{"formula": "4H-SiC (P63mc) with Te on 2.08% of the Si sites (1.0×10²¹ cm⁻³)", "case": "periodic array of neutral dopants, site beside 4 C (hexagonal), at the undoped r2SCAN lattice, site symmetry 3m, no spin-orbit coupling", "xc": "TASK on r²SCAN geometries", "remark": "not checked against measurements; another form is close in energy, and other methods may prefer it", "calculated mean energy of the in-gap impurity band above the valence band maximum [eV]": 1.99, "calculated onset of the in-gap impurity band (VBM set to zero) [eV]": 1.70, "calculated in-gap impurity band top (VBM = 0) [eV]": 2.07, "proportion of in-gap impurity band states occupied by electrons [%]": 100, "proportion of the impurity-induced gap states residing on tellurium [%]": 33, "percentage of the dopant-induced band in the gap residing on the atoms next to tellurium [%]": 34}